Simulation summary

crystal & symmetry & functional & result \\
\hline
orthorhombic Pd3Be & Cmcm & r2SCAN & Bader partial charge averaged over Pd sites -0.52 e; Bader partial charge averaged over Be sites 1.55 e \\
orthorhombic SrSbS3 & Pnma & r2SCAN & Bader partial charge averaged over Sr sites 1.55 e; Bader partial charge averaged over Sb sites 1.41 e; Bader partial charge averaged over S sites -0.99 e \\
trigonal NaMgScF6 & P-31c & r2SCAN & Bader partial charge averaged over Na sites 0.92 e; Bader partial charge averaged over Mg sites 1.79 e; Bader partial charge averaged over Sc sites 2.24 e; Bader partial charge averaged over F sites -0.82 e \\
tetragonal ScCu5Sn2 & P4/mmm & r2SCAN & Bader partial charge averaged over Sc sites 1.47 e; Bader partial charge averaged over Cu sites -0.23 e; Bader partial charge averaged over Sn sites -0.16 e \\
orthorhombic CrPdPt4 & Pmmm & r2SCAN & Bader partial charge averaged over Cr sites 1.10 e; Bader partial charge averaged over Pd sites 0.13 e; Bader partial charge averaged over Pt sites -0.31 e \\
kesterite-type Ag2ZnGeSe4 & - & r2SCAN & Bader partial charge averaged over Ag sites 0.35 e; Bader partial charge averaged over Zn sites 0.82 e; Bader partial charge averaged over Ge sites 1.04 e; Bader partial charge averaged over Se sites -0.64 e \\
monoclinic Ti4Mo2Ga3C3 & C2/c & r2SCAN & Bader partial charge averaged over Ti sites 1.50 e; Bader partial charge averaged over Mo sites 0.79 e; Bader partial charge averaged over Ga sites -0.72 e; Bader partial charge averaged over C sites -1.81 e \\
cubic Pd2AgBi & Fm-3m & r2SCAN & Bader partial charge averaged over Pd sites -0.29 e; Bader partial charge averaged over Ag sites 0.07 e; Bader partial charge averaged over Bi sites 0.50 e \\